DFT results

When the reaction Hf* + 4 Cl* + CH4(g) → Hf vacancy + HfCl3(CH3)(g) + HCl(g) at a top Hf atom (originally bonded to 4 O and 3 Cl) on HfO₂(-111) (monoclinic, chlorinated surface, 9.2 Cl/nm²) (1.31 nm² surface cell) is calculated with HSE06-D3(BJ)//r²SCAN+rVV10 (remark: r2SCAN+rVV10 missed its lab check on which materials etch; includes the strain of a crowded layer; may include a rearrangement of the surface), the energy of the overall reaction per atom removed is 3.91 eV.
When hydrogen replacing oxygen in ceria (CeO₂) [Fm-3m] is calculated with r²SCAN, the hydrogen Bader net charge at a total defect charge of +3 is 0.55 e and the hydrogen Bader net charge at a total defect charge of +1 is -0.54 e.
We ran B2GP-PLYP-D3(BJ)//ωB97X-D3(BJ) on the Cl⁻ + InI₂⁺ ion-pair channel of gas-phase InClI₂ under electron impact (remark: not checked against measurements) and found that its thermodynamic energy threshold E_thr at 0 K is 7.35 eV.
When single yttrium adatom on suspended monolayer TaS₂ (1H polytype) without defects is calculated with RPBE on rev-vdW-DF2 geometries (remark: the same calculation in r2SCAN+rVV10 missed its lab check), the binding energy at the global-minimum site with respect to the free atom, positive if bound is 5.87 eV and the transition-state energy for penetration relative to the free atom is -1.92 eV.
When an ordered monolayer of the phosphonic acid C12H27O3P (R-PO(OH)2 → RPO3H* + ½ H2, R = dodecyl) on bare W(110) (3.54 molecules per nm², 1 per cell) is calculated with BEEF-vdW on rev-vdW-DF2 geometries (remark: this kind of calculation missed its lab check; such changes were mostly too negative), the Φ_coated − Φ_uncoated is -2.06 eV.
We ran r²SCAN with HSE06 band edges on Cu on Al's site in YAl3N4 [Cm] (an ordered alloy, on the 2a site with 4 N neighbours at a mean 1.96 Å, in the growth that favours it most, with chemical potentials relative to the elements of 0 eV for Cu and -2.23 eV for Al) (remark: the host itself is unstable; the chemical potentials are unsure; an unsure finite-size correction; not checked against measurements) and found that its formation energy (charge +4, Fermi level at VBM) is 0.70 eV.
When a free-standing (-111) film of 6 cation layers cut from monoclinic (P21/c) HfO2 (bare, doped with 1 La for Hf and 1 F for O per 44 Å² cell, dopants in the outermost cation layer) is calculated with PBEsol on r²SCAN+rVV10 geometries (remark: the same calculation in r2SCAN+rVV10 missed its lab check), the dopant segregation energy (mid-film reference, negative when segregation is favored) is -2.548 eV per La.
We ran DD-PBE0 on HSE06 geometries on nitrogen replacing oxygen paired with silicon replacing gallium in IGZO [P2/m] (Ga and Zn ordered in rows, charge +1, spin 1/2, on the O site with 2 Ga and 2 Zn at a mean 2.03 Å, about C1 symmetry, nucleus: Ga with 4 O at 1.86 to 2.15 Å and 1 N at 1.99 Å, 1.99 Å from the atom with the most spin) (remark: the isotropic part lacks core polarization) and found that its A_iso(⁶⁹Ga) is -100 MHz and its dipolar hyperfine coupling T(⁶⁹Ga) (A∥ = A_iso + 2T) is -1.58 MHz.
We ran HSE06 on gallium replacing silicon in 3C-silicon carbide (ground-state configuration in each charge state) (remark: not checked against measurements) and found that its (0/-1) charge transition level above the VBM at -1.5% hydrostatic volume change is 0.309 eV, its (0/-1) charge transition level above the VBM at +1.5% hydrostatic volume change is 0.305 eV, its E_v-referenced 0/-1 charge-state transition energy at -2% biaxial strain in the (001) plane, most favourable orientation is 0.288 eV, its E_v-referenced 0/-1 charge-state transition energy at +2% biaxial strain in the (001) plane, most favourable orientation is 0.192 eV, its defect level E(0/-1) − E_v in the most stable orientation, uniaxially stressed along [110] to -1% strain is 0.272 eV and its defect level E(0/-1) − E_v in the most stable orientation, uniaxially stressed along [110] to +1% strain is 0.285 eV.
When monoclinic (P21/c) HfO2 with Si on 6.25% of the cation sites and uncompensated vacancies on 1.56% of the O sites (stress-free, one quasi-random Hf30Si2O63 cell) is calculated with PBEsol (remark: not checked against measurements), the E − E_Pca2_1 is -59.8 meV per formula unit.
When a C atom (bonded to 2 H and 2 C; one of 2 alike) of intact adsorbed trimethyl(pyrrolidino)silane on pristine ruthenium (0001) substrate (surface coverage 0.99 nm⁻²) is calculated with r²SCAN ΔSCF on r²SCAN+rVV10 geometries (remark: not checked against measurements), the initial-state part of the C 1s shift (relative to C bonded to 2 H and 2 C in gaseous SiMe3(NC4H8), after adding the adsorbate-free surface's work function) is 1.85 eV.
When an isolated neutral Nb–Ir atom pair (lowest electronic state found, unrestricted calculation) is calculated with scalar-relativistic r²SCAN, the ⟨S**2⟩ at r = 0.8 Å is 2.15, the ⟨S**2⟩ at r = 0.9 Å is 2.03, the ⟨S**2⟩ at r = 1 Å is 2.03, the ⟨S**2⟩ at r = 1.1 Å is 2.02, the ⟨S**2⟩ at r = 1.2 Å is 1.02 and the ⟨S**2⟩ at r = 1.3 Å is 2.00.
We ran rev-vdW-DF2 on the reaction Ir(MeCp)* + O* → Ir(cyclo[C(CH2)CHCHCHCH])* + OH* on Ir(111) (remark: this method puts whole depositions too far uphill) and found that its surface reaction energy ΔE, each adsorbate in its own cell is 0.37 eV.
When the Hf-Rh-In compound Hf₅Rh₂In₄ [Pbam] (r2SCAN cell and atomic positions, with b > a > c) is calculated with PBEsol + Boltzmann transport with a constant relaxation time (remark: the same calculation in r2SCAN missed its lab check on Hall coefficients for a constant mean free path; the mean Hall coefficient's sign depends on the scattering that is assumed; may not be converged; so anisotropic that a polycrystal's value can lie far from the mean), the ordinary Hall coefficient R_0 at 295 K in a weak field parallel to a (negative for electron-like carriers) is -4.92 ×10⁻¹⁰ m³/C, the low-field ordinary Hall constant at 295 K for a field applied along the b direction (positive if hole-like) is -2.48 ×10⁻¹⁰ m³/C, the low-field ordinary R_H (295 K, H ∥ c) is -3.96 ×10⁻¹⁰ m³/C and the orientation-averaged normal Hall coefficient at 295 K (low field, negative for n-type conduction) is -3.78 ×10⁻¹⁰ m³/C.
When the gas-phase dissociative ionization e⁻ + GeMe2(SiH3) → GeMe(SiH3) + CH3⁺ + 2 e⁻ is calculated with B2GP-PLYP-D3(BJ)//ωB97X-D3(BJ) (remark: not checked against measurements), the thermodynamic energy threshold E_thr at 0 K is 12.02 eV.
When the reaction Si2H6* → SiH3SiH2* + H* on Mo(110) precovered with 10.7 F per nm² (1.12 nm² cell) is calculated with RPBE//rev-vdW-DF2 (remark: not checked against measurements; the layer rearranges into a higher form than its reference, and a lower one may exist; an adsorbed state may be short-lived; it may split as it lands; the layer has a lower arrangement that the search missed), the surface reaction energy ΔE, each adsorbate in its own cell is -2.17 eV.
We ran rev-vdW-DF2 on r²SCAN+rVV10 geometries on one Xe atom in low-k organosilicate glass (SiCOH) with a 1:3 CH3:Si ratio (Si₃₀C₁₀O₅₅H₃₀ supercell) (bottleneck of one cell, d(center–nearest atom) = 1.43 Å in the unperturbed host, guest–host d_min = 2.93 Å for Xe···H) (remark: not checked against measurements; the glass is a bond-switching model; the top is approximate, as no saddle converged) and found that its energy barrier for permeation from the gas phase to the highest saddle point on the most favourable path through the glass is 0.24 eV and its diffusion energy barrier ΔE_diff (top of the easiest pathway through the glass, with the lowest-energy site as zero) is 0.46 eV.
We ran scalar-relativistic Hartree-Fock on an isolated neutral S–Rh atom pair (head-on impact, CM-frame energies, lowest electronic state obtained) (remark: not checked against measurements) and found that its distance of closest approach at 1 eV is 1.823 Å, its distance of closest approach at 3 eV is 1.692 Å, its distance of closest approach at 10 eV is 1.479 Å, its distance of closest approach at 30 eV is 1.254 Å, its distance of closest approach at 100 eV is 1.006 Å and its distance of closest approach at 300 eV is 0.790 Å.
When the gas-phase reaction WF6(NHMe2) → WF6 + HNMe2 is calculated with PBE0-D3(BJ), the length of the W-N bond to the dissociating ligand before dissociation is 2.328 Å, the cumulative Wiberg-Mayer bond order of the leaving ligand to the remaining fragment is 0.43, the relaxed force constant of the breaking bond is 110 N/m, the net charge on the dissociating ligand in the undissociated reactant from Bader analysis is 0.25 e and the electronic bond dissociation energy without fragment relaxation is 183 kJ/mol.
When Zr(NMe2)4 adsorbed on bare Ge(100), with buckled dimers (p(2×2)) (undissociated, 0.78 molecules/nm²) is calculated with ωB97M-V//r²SCAN+rVV10 (remark: the same calculation in r2SCAN+rVV10 missed its lab check), the E_ads (negative for stable adsorption) is -3.35 eV.
When a C atom (in C4H11NSi; bonded to 3 H and Si) of reacted SiMe3(NMe2) (split into C4H11NSi (on N and Si), H (on N) and CH3 (on Si)) on bare β-Si3N4(0001) (coverage 0.67 per nm²) is calculated with HSE06 ΔSCF on r²SCAN+rVV10 geometries (remark: its lab check passed, but had no case like this; the surface is metastable, as it has a lower form; other products may be lower), the carbon 1s ionisation energy referred to the adsorbate-free surface's vacuum level after calibration against a single measured line is 290.37 eV.
When the first transition state in the aqueous cleavage of the Si-B bond of Si(OH)3-BH3⁻ (a cluster model of boron-doped silicon) by HF2⁻ (3 further explicit waters, etchant at 1 mol/L, direct path with no adduct; at this point: H transfer) is calculated with B3LYP-D4/C-PCM (remark: continuum solvation is poor at so high a charge), the Si-B bond distance (bond to the leaving group) is 2.005 Å and the magnitude of the imaginary vibrational frequency is 407 cm⁻¹.
We ran r²SCAN+rVV10 on a top Zr atom (originally bonded to 6 O) carrying 4 OCH3 (the surface has 4 H on its O atoms) on clean (-111) facet of m-ZrO₂ (1.33 nm² surface cell) (remark: a state may be metastable) and found that its net Bader charge on the Zr atom is 2.67 e, its total Bader charge of the ligands is -2.71 e, its outward displacement Δz of the zirconium atom is 1.92 Å, its shortest bond length between the Zr atom and the surface is 2.03 Å and its remaining surface coordination of the Zr atom, ligands excluded is 2.
When an O atom (bonded to 1 In, 2 Ga and 1 Zn; 3.89 Å from the defect) at interstitial H (charge -1; as a hydroxyl; nearest metals Zn at 2.5 Å, In at 2.7 Å, In at 2.8 Å, Ga at 2.9 Å and Zn at 2.9 Å) in amorphous InGaZnO_x (In/Ga/Zn molar ratio 2/2/1) is calculated with r²SCAN (remark: such values missed their lab check; a learned potential made the glass; it may ionize in a larger cell; metals trap two of the electrons, and in HSE06 such forms are almost never as stable as charge +1; includes a lasting rearrangement of the glass), the C_Q(¹⁷O) is -1.52 MHz and the EFG tensor asymmetry is 0.34.
We ran r²SCAN+rVV10 on the reaction GeH3SiH3(g) → GeH2SiH3* + H* (dissociative adsorption) at two bonded surface atoms (bare Si and bare Si) on otherwise H-passivated Si(110) surface (1.25 nm² supercell) and found that its saddle-point distance R(Ge···Si) of the bond formed in the reaction is 3.16 Å, its saddle-point distance R(H···Si) of the bond formed in the reaction is 1.60 Å and its TS bond length of the scissile Ge-H bond is 1.82 Å.
We ran r²SCAN-D4/SMD//B3LYP-D4 on the aqueous cleavage of the Si-H bond of Si(GeH3)(SiH3)(OH)-H (a cluster model of SiGe) by HF (3 further explicit waters, etchant at 1 mol/L, associative path) (remark: this method missed its lab check) and found that its complexation free energy at 25 °C (reactant complex minus separated reactants) is 18.6 kJ/mol, its ΔG(separated reactants → TS1) for Si-F formation with 2 H transfers at 25 °C is 53.1 kJ/mol, its ΔG of the adduct intermediate with respect to the separate reactants at 25 °C is 43.9 kJ/mol, its ΔG(separated reactants → TS2) for Si–H bond cleavage with transfer of H at 25 °C is 50.7 kJ/mol and its ΔG_PC relative to isolated reactants (T = 25 °C) is -70.8 kJ/mol.
When an O atom (bonded to 3 In and 1 Zn; 3.06 Å from the defect) at interstitial H (charge +1; as a hydroxyl; nearest metals Zn at 2.3 Å, Zn at 2.5 Å, In at 2.6 Å, Zn at 2.9 Å and In at 2.9 Å) in indium zinc oxide (amorphous, 1 In per 1 Zn) is calculated with HSE06 on r²SCAN geometries (remark: such values missed their lab check; a learned potential made the glass), the C_Q(¹⁷O) is 3.03 MHz.
When the gas-phase dissociation SnH2(AsH3)⁺ → SnH(AsH3)⁺ + H is calculated with ωB97M-V//ωB97X-D3(BJ) (remark: not checked against measurements), the reaction energy for dissociation at 0 K is 1.59 eV.
When an O atom (bonded to 4 In; 3.87 Å from the defect) at an O vacancy holding two H (charge +2; as one H on metal and a hydroxyl; the missing O was bonded to 3 In and 1 Zn; nearest metals In at 1.9 Å, In at 2.3 Å, Zn at 2.6 Å, In at 2.8 Å and In at 3.4 Å) in amorphous InGaZnO_x (In/Ga/Zn molar ratio 10/1/1) is calculated with LAK on r²SCAN geometries (remark: such values missed their lab check; a learned potential made the glass), the C_Q(¹⁷O) is 1.87 MHz.
We ran ωB97X-D3(BJ) on the product complex of the gas-phase ligand exchange Zn(C2H5)2 + AlI3 → Zn(C2H5)I + Al(C2H5)I2 (singlet) and found that its ΔS(298 K, 1 bar) relative to separated reactants is -169.7 J/(mol K), its d(Zn–I) of the shorter extra bond linking the two reactants is 2.77 Å, its Mayer BO (Zn-I, shorter additional reactant–reactant bond) is 0.45, its Zn···I separation in the longer of the additional bonds joining the reactants is 2.78 Å, its MBO(Zn–I) for the longer additional inter-reactant bond is 0.44 and its net Hirshfeld charge on the first reactant moiety is -0.02 e.
When one impact of a neutral 25 eV Ar atom on ML MoS₂ (incident along the normal, on a line that passes 1.44 Å from S at the top and 1.89 Å from S at the top, slab at 0 K) is calculated with r²SCAN molecular dynamics (remark: not checked against measurements; one trajectory, not a mean), the KE of reflected Ar is 7.10 eV, the E_f/E_i of the scattered Ar is 28.4 %, the final polar angle of the scattered Ar atom relative to the surface normal is 23 deg and the scattering angle of reflected Ar relative to the incident direction is 157 deg.
We ran rev-vdW-DF2 on an adlayer of EtCp on Co/Si-terminated CoSi(100) (surface cell area 1.17 nm²) and found that its electron work function at a surface coverage of 3.4 nm⁻² is 4.15 eV, its mean net charge per adsorbate from Bader analysis, coverage 3.4 per nm² is -0.49 e, its electron work function at a surface coverage of 4.3 nm⁻² is 3.93 eV, its mean net charge per adsorbate from Bader analysis, coverage 4.3 per nm² is -0.52 e, its electron work function at a surface coverage of 5.1 nm⁻² is 3.81 eV and its mean net charge per adsorbate from Bader analysis, coverage 5.1 per nm² is -0.43 e.